Simulation summary

compound	symmetry	case	theory	result
rock-salt MgS	Fm-3m	K on Mg's site	the study of a defect (r2SCAN, against HSE06's band edges, with one trapped carrier's self-interaction removed)	E_f(defect) at E_F = (E_V + E_C)/2 for the most favorable chemical potentials 1.10 eV
Zn4Se3S	R3m	interstitial F	the study of a defect (r2SCAN, against HSE06's band edges)	E_f(defect) at E_F = (E_V + E_C)/2 for the most favorable chemical potentials 0.76 eV; energy to form the interstitial from its elemental reservoir at a mid-gap Fermi level -2.28 eV
PbS3	P21/m	interstitial hydrogen atom	the study of a defect (r2SCAN+rVV10, against HSE06's band edges)	E_f(defect) at E_F = (E_V + E_C)/2 for the most favorable chemical potentials 0.87 eV
Mg2SnGeN4	Pmn21	interstitial Pd	the study of a defect (r2SCAN, against HSE06's band edges)	E_f(defect) at E_F = (E_V + E_C)/2 for the most favorable chemical potentials 5.24 eV; energy to form the interstitial from its elemental reservoir at a mid-gap Fermi level 4.23 eV
β-Ga2Se3	-	selenium-site carbon	the study of a defect (r2SCAN, against HSE06's band edges)	E_f(defect) at E_F = (E_V + E_C)/2 for the most favorable chemical potentials 3.02 eV; formation energy of the defect on its preferred site (Fermi level at midgap, most favourable chemical potentials) 3.02 eV
Cd2OTe	I-42d	interstitial chlorine atom	the study of a defect (r2SCAN, against HSE06's band edges)	E_f(defect) at E_F = (E_V + E_C)/2 for the most favorable chemical potentials 0.90 eV; energy to form the interstitial from its elemental reservoir at a mid-gap Fermi level -0.81 eV
Mg2C3	Pnnm	interstitial Na	the study of a defect (r2SCAN, against HSE06's band edges)	E_f(defect) at E_F = (E_V + E_C)/2 for the most favorable chemical potentials 1.27 eV; energy to form the interstitial from its elemental reservoir at a mid-gap Fermi level 1.18 eV
ordered Mg0.75Hg0.25S	P-43m	mercury-site lithium	the study of a defect (r2SCAN, against HSE06's band edges, with one trapped carrier's self-interaction removed)	E_f(defect) at E_F = (E_V + E_C)/2 for the most favorable chemical potentials 0.48 eV
Sr4Sn4O11	P1	interstitial aluminum atom	the study of a defect (r2SCAN, against HSE06's band edges)	E_f(defect) at E_F = (E_V + E_C)/2 for the most favorable chemical potentials 4.35 eV; energy to form the interstitial from its elemental reservoir at a mid-gap Fermi level 0.47 eV
Al7BN8	Cm	interstitial sodium atom	the study of a defect (r2SCAN, against HSE06's band edges)	E_f(defect) at E_F = (E_V + E_C)/2 for the most favorable chemical potentials 3.66 eV; energy to form the interstitial from its elemental reservoir at a mid-gap Fermi level 3.66 eV
MgB9N	R-3m	boron-site iron	the study of a defect (r2SCAN, against HSE06's band edges)	E_f(defect) at E_F = (E_V + E_C)/2 for the most favorable chemical potentials 4.69 eV; formation energy of the defect on its preferred site (Fermi level at midgap, most favourable chemical potentials) 4.69 eV
Al4SnO7	Pmn21	interstitial H	the study of a defect (r2SCAN, against HSE06's band edges)	E_f(defect) at E_F = (E_V + E_C)/2 for the most favorable chemical potentials 0.95 eV
CaGeN2	Pbca	calcium-site sodium	the study of a defect (r2SCAN, against HSE06's band edges, with one trapped carrier's self-interaction removed)	E_f(defect) at E_F = (E_V + E_C)/2 for the most favorable chemical potentials 0.38 eV
Se2O5	P21/c	selenium-site arsenic	the study of a defect (r2SCAN+rVV10, against HSE06's band edges, with one trapped carrier's self-interaction removed)	E_f(defect) at E_F = (E_V + E_C)/2 for the most favorable chemical potentials -0.16 eV
PdGe64	R-3m	interstitial bromine atom	the study of a defect (r2SCAN, against HSE06's band edges)	E_f(defect) at E_F = (E_V + E_C)/2 for the most favorable chemical potentials 3.56 eV; energy to form the interstitial from its elemental reservoir at a mid-gap Fermi level 2.48 eV
AgCuInGaTe4	I-4	interstitial hydrogen atom	the study of a defect (r2SCAN+rVV10, against HSE06's band edges)	E_f(defect) at E_F = (E_V + E_C)/2 for the most favorable chemical potentials 1.91 eV
Ag2MgGeSe4	I-4	selenium-site arsenic	the study of a defect (r2SCAN+rVV10, against HSE06's band edges)	E_f(defect) at E_F = (E_V + E_C)/2 for the most favorable chemical potentials 1.33 eV
ordered In1.5Al0.5O3	R-3	interstitial copper atom	the study of a defect (r2SCAN, against HSE06's band edges)	E_f(defect) at E_F = (E_V + E_C)/2 for the most favorable chemical potentials 1.85 eV; copper interstitial defect formation energy relative to the pure element, with the Fermi level at midgap 1.85 eV
Zn2GaPN4	I-4	gallium-site chromium	the study of a defect (r2SCAN, against HSE06's band edges)	E_f(defect) at E_F = (E_V + E_C)/2 for the most favorable chemical potentials 1.12 eV; formation energy of the defect on its preferred site (Fermi level at midgap, most favourable chemical potentials) 1.12 eV
AgHg2AlS4	I-42m	aluminum-site vanadium	the study of a defect (r2SCAN, against HSE06's band edges)	E_f(defect) at E_F = (E_V + E_C)/2 for the most favorable chemical potentials 0.27 eV
pyrochlore Sc2Si2O7	-	interstitial fluorine atom	the study of a defect (r2SCAN, against HSE06's band edges)	E_f(defect) at E_F = (E_V + E_C)/2 for the most favorable chemical potentials 3.44 eV; fluorine interstitial defect formation energy relative to the pure element, with the Fermi level at midgap 0.35 eV
orthorhombic SnWO4	-	interstitial lithium atom	the study of a defect (r2SCAN, against HSE06's band edges)	E_f(defect) at E_F = (E_V + E_C)/2 for the most favorable chemical potentials 0.53 eV; energy to form the interstitial from its elemental reservoir at a mid-gap Fermi level -1.88 eV
B3 ZnO	-	zinc-site lithium	the study of a defect (r2SCAN, against HSE06's band edges, with one trapped carrier's self-interaction removed)	E_f(defect) at E_F = (E_V + E_C)/2 for the most favorable chemical potentials 0.85 eV
ordered Mg0.5Cd0.5S	P-4m2	magnesium-site sodium	the study of a defect (r2SCAN, against HSE06's band edges, with one trapped carrier's self-interaction removed)	E_f(defect) at E_F = (E_V + E_C)/2 for the most favorable chemical potentials 0.60 eV